Simulation summary

At the r²SCAN level, HfZr3C2Te2 in P3m1 shows an absorption cross section per unit volume of a small sphere in water from 400 to 700 nm of 18 μm²/μm³ and an absorption cross section per unit volume of a small sphere in water from 700 to 1350 nm of 6.0 μm²/μm³.
At the HSE level, CsMgMnCl6 in C2 shows a computed lowest direct bandgap of 1.92 eV.
According to r2SCAN shifted to the HSE06 gap, SiO2 in P21/c has a long-wavelength index of refraction of 1.47, a high-frequency relative permittivity of 2.16, an index of refraction at 589 nm of 1.48, a birefringence Δn at long wavelengths of 0.005, an optical anisotropy Δn (589 nm) of 0.005 and an Abbe number of 91. Measurements on SiO2 (amorphous) find a refractive index of 1.45 (infrared) and an electronic permittivity of 2.098 (extrapolated from visible refractive index, refractive index dispersion). Measurements on SiO2 (phase not stated) find a size of the birefringence of 0.009.
According to r2SCAN+rVV10 shifted to the HSE06 gap, V2O4(SO4) in Pnma has a computed excess of the optical onset over the energy gap of 0.60 eV, a threshold energy for direct absorption of 10 per micrometer of 3.50 eV, an α at 589 nm (direct transitions only) of 0.00 per μm and an ideal solar conversion efficiency of a 0.5 micron thick PV cell without phonon-assisted absorption of 6.0 %.
At the r²SCAN level, V3Co3Pt2 in Pmmm shows a partial DOS of V 3d states at E_F per eV and V atom of 0.98, a partial DOS of Co 3d states at E_F per eV and Co atom of 0.73 and a partial DOS of Pt 5d states at E_F per eV and Pt atom of 0.24.
According to r²SCAN, SrMgAuGe2 in I-4m2 (remark: metallic, and in good metals electrons carry most of the heat) has a Pugh ratio (K/G) of 1.65, a speed of sound (longitudinal) of 4.15 km/s, a transverse wave speed c_T of 2.40 km/s, an average sound velocity of 2.67 km/s, a Θ_D of 285 K and a κ_ph,min of 0.64 W/(m K).
At the r2SCAN + spin-orbit coupling level, Sr2ZnO2IBr in I4mm shows a VB spin splitting of 0.00 meV and a conduction-band spin splitting of 0.00 meV.
According to r²SCAN, V6MoRh in Cmmm has a principal EFG component V_zz at the Mo site of 7.64 ×10²¹ V/m², a quadrupole asymmetry parameter for molybdenum of 0.30, a Mo quadrupolar coupling constant C_Q (absolute value) of 4.06 MHz, a highest nuclear quadrupole resonance frequency of molybdenum of 1.20 MHz, a principal EFG component V_zz at the Rh site of -1.54 ×10²¹ V/m² and a quadrupole asymmetry parameter for rhodium of 0.24.
According to r²SCAN, Na4Zr2TiO4(CO3)4 in C2/c has a formation energy from the elements of -2.39 eV atom⁻¹.
At the HSE level, KCe3S6 in P21/m shows a computed lowest direct bandgap of 0.65 eV.
According to r²SCAN, Cr2NiRu in P4/mmm has a 3d orbital population per Cr atom (occupied states) of 5.0, a centre of gravity of the occupied Cr 3d states with respect to the Fermi energy of -2.09 eV, a 3d orbital population per Ni atom (occupied states) of 8.8, a centre of gravity of the occupied Ni 3d states with respect to the Fermi energy of -2.14 eV, a 4d orbital population per Ru atom (occupied states) of 7.4 and a centre of gravity of the occupied Ru 4d states with respect to the Fermi energy of -2.81 eV.
According to r²SCAN, Li2BiPuS4 in P2/m has a formation energy from the elements of -1.38 eV atom⁻¹.
At the r2SCAN+U+rVV10 level, CsPbMnCl6 in P1 shows a μ_Mn of 3.72 μB.
At the r²SCAN level, NaLaCr2O8 in I-4m2 shows a principal EFG component V_zz at the Na site of 0.32 ×10²¹ V/m², a quadrupole asymmetry parameter for sodium of 0.00, a Na quadrupolar coupling constant C_Q (absolute value) of 0.796 MHz, a highest nuclear quadrupole resonance frequency of sodium of 0.398 MHz, a principal EFG component V_zz at the La site of 0.89 ×10²¹ V/m² and a quadrupole asymmetry parameter for lanthanum of 0.00.
At the r²SCAN level, V6CrFe2 in P-3m1 shows a 3d orbital population per V atom (occupied states) of 4.0, a centre of gravity of the occupied V 3d states with respect to the Fermi energy of -1.62 eV, a 3d orbital population per Cr atom (occupied states) of 5.2, a centre of gravity of the occupied Cr 3d states with respect to the Fermi energy of -1.67 eV, a 3d orbital population per Fe atom (occupied states) of 6.8 and a centre of gravity of the occupied Fe 3d states with respect to the Fermi energy of -2.47 eV.
At the r²SCAN level, RbGdO2 in R-3m shows a net magnetic moment μ of 0.00 μB per atom.